Computed values

Q: What does PET-OMat-S (machine-learned potential) give for orthorhombic Co2Fe5Ni in No. 35?
A: The formation enthalpy is 0.01 eV atom⁻¹.

Q: What does HSE06 give for tetragonal Ge3TaZr4 in No. 140?
A: The formation enthalpy is -0.83 eV atom⁻¹.

Task: estimate the PBEsol result for trigonal Au2BiInSn in No. 156.
Answer: formation enthalpy -0.01 eV atom⁻¹

Q: What does r²SCAN+rVV10 give for ZnWS4 in C2/c?
A: The formation enthalpy is -0.53 eV atom⁻¹.

Task: estimate the PBEsol result for FeCoNi4 in P21/m.
Answer: formation enthalpy -0.03 eV atom⁻¹

Q: What does LDA give for cubic Co3W in No. 223 (remark: doubtful: it includes the strain energy of another functional's geometry)?
A: The formation enthalpy is 0.05 eV atom⁻¹.

Task: estimate the PET-MAD-S 1.6 (machine-learned potential) result for tetragonal Ba3LiMg4 in No. 123.
Answer: formation enthalpy -0.02 eV atom⁻¹

Q: What does HSE06 give for tetragonal B2CaTe4 in No. 87?
A: The formation enthalpy is -0.24 eV atom⁻¹.

Task: estimate the r2SCAN result for orthorhombic B4CrV in No. 51.
Answer: formation enthalpy -0.56 eV atom⁻¹

Q: What does PBEsol give for hexagonal Co3Ge2Nb3Si in No. 189?
A: The formation enthalpy is -0.54 eV atom⁻¹.

Q: What does optB88-vdW give for Pb7S2Se2Te3 in R-3m (remark: doubtful: it includes the strain energy of another functional's geometry)?
A: The formation enthalpy is -0.59 eV atom⁻¹.

Task: estimate the optB86b-vdW result for monoclinic La5Nb2O12 in No. 12 (remark: doubtful: it includes the strain energy of another functional's geometry).
Answer: formation enthalpy -3.45 eV atom⁻¹

Task: estimate the MACE-MPA-0 (machine-learned potential) result for trigonal trizinc diarsenide in No. 164.
Answer: formation enthalpy -0.06 eV atom⁻¹
Measurements on Zn3As2 (tetragonal) find a formation enthalpy of -134.7 kJ/mol (298 K).

Task: estimate the LDA result for monoclinic As2BaO8Si in No. 12 (remark: doubtful: it includes the strain energy of another functional's geometry).
Answer: formation enthalpy -2.21 eV atom⁻¹

Task: estimate the r2SCAN result for tetragonal HfK2O6Ta in No. 123.
Answer: formation enthalpy -2.88 eV atom⁻¹

Task: estimate the PET-MAD-S 1.6 (machine-learned potential) result for tetragonal GeTi8 in No. 139.
Answer: formation enthalpy -0.17 eV atom⁻¹

Task: estimate the PET-OMat-S (machine-learned potential) result for cubic Ag2MnSn in No. 225.
Answer: formation enthalpy 0.15 eV atom⁻¹

Task: estimate the PBEsol result for orthorhombic Na2O4Pd3 in No. 71.
Answer: formation enthalpy -0.87 eV atom⁻¹

Task: estimate the SOGGA11 result for orthorhombic CoNi2Si5Ta in No. 44.
Answer: formation enthalpy -0.34 eV atom⁻¹

Task: estimate the PBEsol result for Cu2VAlO4 in P-3m1 (remark: doubtful).
Answer: formation enthalpy -1.90 eV atom⁻¹

Task: estimate the rev-vdW-DF2 result for V2MoS4Se2 in P3m1.
Answer: formation enthalpy -0.90 eV atom⁻¹

Task: estimate the PBEsol result for orthorhombic O3Pb2Pd in No. 71.
Answer: formation enthalpy -0.77 eV atom⁻¹

Task: estimate the r²SCAN+rVV10 result for monoclinic IOV in No. 13.
Answer: formation enthalpy -1.87 eV atom⁻¹

Task: estimate the MACE-MPA-0 (machine-learned potential) result for Pd5Sn in C2/m.
Answer: formation enthalpy -0.35 eV atom⁻¹